PET-OMAD-S (machine-learned potential) predicts that BeS₂Zn (P4̄m2) has a transverse speed of sound in a polycrystal of 3.637 km/s and an elastic Debye temperature of 472.6 K.
PET-OMAD-S (machine-learned potential) predicts that SeTe₃Zn₄ (P4̄3m) has a transverse speed of sound in a polycrystal of 2.053 km/s and an elastic Debye temperature of 228.8 K.
DFT-PBEsol predicts that B2 AuY has a transverse speed of sound in a polycrystal of 1.833 km/s and an elastic Debye temperature of 217.5 K.
PET-OMAD-S (machine-learned potential) gives Ba₂STe (P4/mmm) a transverse speed of sound in a polycrystal of 2.021 km/s and an elastic Debye temperature of 200.5 K.